DFT results

When one impact of a neutral 25 eV F atom on bare (100) face of Si with tilted dimers in p(2×2) periodicity (at normal incidence, lateral offsets 1.79 Å from Si at the top and 0.84 Å from Si 1.4 Å down from the top, surface at 0 K, at F_max on the projectile) is calculated with r²SCAN+rVV10 on r²SCAN geometries (remark: not checked against measurements; one trajectory, not a mean), the E_pot − E_pot(slab at rest, projectile at ∞) is 5.12 eV.
When one impact of a neutral 25 eV Cl atom on rearranged form of amorphous Si3N4 with NH2 and NH (incident along the normal, on a line that passes 1.12 Å from N 4.2 Å below the top and 0.41 Å from Si 5.2 Å below the top, slab at 0 K, at the moment of the greatest force on the projectile) is calculated with PBEsol on r²SCAN geometries (remark: not checked against measurements; one trajectory, not a mean; a learned potential made the glass), the E_pot − E_pot(slab at rest, projectile at ∞) is 9.89 eV.
When one impact of a neutral 25 eV H atom on amorphous SiO₂ with 4.1 Si-CH₃ per nm² (incident along the normal, on a line that passes 0.98 Å from H 1.2 Å above the top and 1.54 Å from H 1.4 Å above the top, slab at 0 K, at the moment of the greatest force on the projectile) is calculated with r²SCAN+rVV10 on r²SCAN geometries (remark: not checked against measurements; one trajectory, not a mean; a learned potential made the glass), the E_pot − E_pot(slab at rest, projectile at ∞) is 10.64 eV.
When one impact of a neutral 50 eV Ne atom on fluorinated monoclinic HfO2(-111), with 18.3 F per nm² (incident along the normal, on a line that passes 1.14 Å from F 1.0 Å above the top and 1.30 Å from Hf 0.5 Å below the top, slab at 0 K, at the moment of the greatest force on the projectile) is calculated with PBEsol on r²SCAN geometries (remark: not checked against measurements; one trajectory, not a mean), the E_pot − E_pot(slab at rest, projectile at ∞) is 21.95 eV.
We ran RPBE on r²SCAN geometries on one impact of a neutral 25 eV Kr atom on bare Mo(110) (incident along the normal, on a line that passes 0.87 Å from Mo at the top and 0.84 Å from Mo 2.1 Å below the top, slab at 0 K, at the moment of the greatest force on the projectile) (remark: not checked against measurements; one trajectory, not a mean) and found that its E_pot − E_pot(slab at rest, projectile at ∞) is 13.04 eV.